The etch step *NH + HCl(g) → Cl (on 1 Ga) + *NH-H (HCl splitting its H-Cl bond) on GaN(10-10), with one NH2 on each top Ga and one H on each top N (0.99 nm² cell) was studied in r2SCAN+rVV10 (remark: the saddle covers only a later part of the step; charges from the smooth valence density), where its transition-state Bader charge q of the reacting gallium atom equals 1.57 e, its transition-state Bader charge q of the reacting nitrogen atom equals -1.43 e, its transition-state Bader charge q of the reacting chlorine atom equals -0.72 e and its transition-state Bader charge q of the reacting hydrogen atom equals 0.43 e.